First-principles data

We ran r²SCAN on a neutral Pt vacancy defect (v$_{Pt}$) in a sheet of SnPt$_{2}$O$_{6}$ (tin platinum oxide) (27-atom cell) and found that its computed E$_{gap}$ (HOMO-LUMO) is 0.316 eV.
We ran DD-PBE0 on a substitutional Ru impurity at the Ga site (Ru$_{Ga}$) in 2H beta-gallium monoselenide (1 in 16) and found that its computed E$_{gap}$ (HOMO-LUMO) is 0.000 eV.
We ran HSE06 on Sb substituting for Se (next to 2 Cd and 2 Zn) in CdZn3Se4 (Amm2) (1 in 16) and found that its computed E$_{gap}$ (HOMO-LUMO) is 0.598 eV, its total spin magnetic moment of the cell is 1 μB and its highest spin moment of any atom is 0.263 μB.
When Sb substituting for Ge (site 4 of 6) in Ge3Si (P21/m) (1 in 24) is calculated with PBEsol, the computed E$_{gap}$ (HOMO-LUMO) is 0.000 eV.
We ran HSE06 on a neutral Tl-on-Y antisite in MgYHgTl (F-43m) (32-atom cell) and found that its computed E$_{gap}$ (HOMO-LUMO) is 0.000 eV.
We ran r2SCAN+D3(BJ)-ATM on I substituting for Se (site 5 of 5) in Zr2Sn3S5Se5 (P3m1) (1 in 15) and found that its computed E$_{gap}$ (HOMO-LUMO) is 0.000 eV.
We ran LDA on NaMg$_{7}$C$_{12}$ (sodium magnesium carbide) (C2/m) (close pair) (remark: doubtful) and found that its computed E$_{gap}$ (HOMO-LUMO) is 0.000 eV.
When a neutral native Ge interstitial (Ge$_{i}$) in Ge$_{2}$STe (R3m) (28-atom cell) is calculated with r²SCAN, the computed E$_{gap}$ (HOMO-LUMO) is 0.000 eV.
When a substitutional Bi impurity at the Pb site (Bi$_{Pb}$) (site 2 of 3) in MgPb$_{3}$SnS$_{5}$ (magnesium lead tin sulfide) (Cm) (1 in 9) is calculated with PBEsol, the computed E$_{gap}$ (HOMO-LUMO) is 0.000 eV.
We ran LDA on a substitutional Be impurity at the Sn site (Be$_{Sn}$) in stannite Cu$_{2}$HgSnSe$_{4}$ (1 in 4) and found that its computed E$_{gap}$ (HOMO-LUMO) is 0.000 eV.
When a substitutional vanadium impurity at the S site in monazite-type anhydrous calcium sulfate (1 in 4) is calculated with HSE12, the computed E$_{gap}$ (HOMO-LUMO) is 3.052 eV, the total spin magnetic moment of the cell is 1 μB and the highest spin moment of any atom is 0.714 μB.
When a substitutional Te impurity at the Sb site (Te$_{Sb}$) (site 4 of 4) in HgGa$_{4}$Sb$_{4}$Se (Cm) (1 in 12) is calculated with PBEsol, the computed E$_{gap}$ (HOMO-LUMO) is 0.000 eV.
When a substitutional Mg impurity at the Bi site (Mg$_{Bi}$) (site 1 of 2) in MnBi$_{2}$GeS$_{6}$ (R3) (1 in 6) is calculated with PBEsol (remark: not the ground state; doubtful: the moment doesn't fit the electron count, so bands are partly filled on this k-mesh), the computed E$_{gap}$ (HOMO-LUMO) is 0.000 eV.
When a neutral K vacancy defect (v$_{K}$) (site 2 of 3) in K$_{3}$AlO$_{3}$ (potassium aluminum oxide) (C2/m) (28-atom cell) is calculated with B3PW91, the computed E$_{gap}$ (HOMO-LUMO) is 0.000 eV, the total spin magnetic moment of the cell is 1 μB and the highest spin moment of any atom is 0.232 μB.
When Cd$_{6}$Zn$_{2}$S$_{2}$AsSe$_{5}$ (Pm) (close pair) is calculated with PBEsol0, the computed E$_{gap}$ (HOMO-LUMO) is 0.000 eV.
When Sr$_{3}$Cd$_{2}$P$_{4}$ (strontium cadmium phosphide) (C2/m) is calculated with MS0, the computed E$_{gap}$ (HOMO-LUMO) is 0.200 eV.
When Al substituting for Ge (next to 3 Si and 1 Sn) in Sn2Ge3Si3 (P3m1) (under -1.5% of biaxial strain in the (0001) plane (on the ordered crystal's own axes), 8.33% Al) is calculated with PBEsol, the computed E$_{gap}$ (HOMO-LUMO) is 0.000 eV.
We ran HSE06 on Cd4Zn4S5Te3 (P3m1) and found that its computed E$_{gap}$ (HOMO-LUMO) is 0.630 eV.
We ran HSE06 on a substitutional Al impurity at the Zn site (Al$_{Zn}$) in La$_{2}$ZnCrO$_{6}$ (lanthanum zinc chromium oxide) (R$\bar{3}$) (1 in 4) and found that its computed E$_{gap}$ (HOMO-LUMO) is 1.456 eV, its total spin magnetic moment of the cell is 9 μB and its highest spin moment of any atom is 2.789 μB.
When a neutral Sb vacancy (site 2 of 3) in In2PSb (Pm) (24-atom cell) is calculated with r2SCAN+D3(BJ)-ATM, the computed E$_{gap}$ (HOMO-LUMO) is 0.000 eV.
When In7P2As2Sb3 (Cm) is calculated with HSE06, the computed E$_{gap}$ (HOMO-LUMO) is 0.000 eV.
We ran r²SCAN on intermetallic Sr$_{2}$AgBi (Fm$\bar{3}$m) and found that its computed E$_{gap}$ (HOMO-LUMO) is 0.124 eV.
When a neutral Al vacancy defect (v$_{Al}$) (site 1 of 4) in In$_{3}$Al$_{4}$P$_{2}$As$_{5}$ (Cm) (42-atom cell) is calculated with LDA, the computed E$_{gap}$ (HOMO-LUMO) is 0.000 eV.
We ran HSE06 on a substitutional Ag impurity at the Pd site (Ag$_{Pd}$) in SrPdBi$_{2}$O$_{6}$ (strontium palladium bismuth oxide) (R3) (1 in 4) (remark: doubtful: a missing or small moment may come from starting with too little spin, or none) and found that its computed E$_{gap}$ (HOMO-LUMO) is 0.000 eV.